First-principles data

| Compound | Space group | Case | Method | Remark | Result |
|---|---|---|---|---|---|
| V$_{3}$Mo$_{5}$ | P4/mmm | - | DFT (r2SCAN) | - | lattice parameter along the a axis 3.083 Å; lattice parameter c 12.32 Å; density 8.968 g/cm^3; mean nearest-neighbour distance 2.664 Å; minimum first-shell distance around Mo 2.655 Å; maximum first-shell bond length around molybdenum 2.683 Å |
| TaMoIr$_{2}$ | Pmmm | - | MACE-MPA-0 (machine-learned potential) | - | cell volume per atom 16 Å³ per atom |
| TaWSi$_{2}$C$_{4}$ | P3m1 | - | AM05 | - | formation energy from the elements 0.2 eV/atom |
| YAgOTe | R$\bar{3}$m | - | MACE-MPA-0 (machine-learned potential) | - | bulk modulus B$_{0}$ 66 GPa |
| CdHg$_{2}$STe$_{2}$ | P3m1 | - | DFT (r2SCAN) | - | calculated energy band gap 0.0 eV |
| SnPb$_{2}$SiO$_{8}$ | Immm | lattice parameters set to SnGe$_{2}$SiO$_{8}$ values | DFT (r2SCAN) | - | calculated smallest valence-to-conduction band gap at the same k-point 2.567 eV |
| A15 V$_{3}$Ir | - | [001]–[110] shear strain: +2.25% | hybrid DFT (HSE06) | without LO-TO splitting | maximum zone-center phonon frequency (no LO-TO splitting) 332 cm^-1 |
| YZnAsO | P4/nmm | - | AM05 | doubtful: it includes the strain energy of another functional's geometry | formation energy from the elements -1.8 eV/atom |
| Ti2TaWN2 | P4mm | - | hybrid DFT (HSE06) | - | formation energy from the elements -0.5 eV/atom |
| InGa$_{2}$N$_{3}$ | I$\bar{4}$m2 | +1.5% strain applied along the [001] axis | DD-RSH-CAM | doubtful: the k-mesh, or the interpolation on it, may be too coarse | calculated energy band gap 1.7 eV |
| AlB$_{3}$As$_{4}$ | R3m | at 20 gigapascals | GFN1-xTB (tight binding) | - | lowest optical phonon frequency at Γ (imaginary shown as negative) -70.35 cm^-1 |
| In2AgZn | Pm | - | hybrid DFT (HSE06) | - | cell volume per atom 21 Å³ per atom |